First-principles data

r2SCAN run on ZrTiSi2 in Pmn21 finished: C44 = 99.4 GPa, C55 = 92.0 GPa, C66 = 148 GPa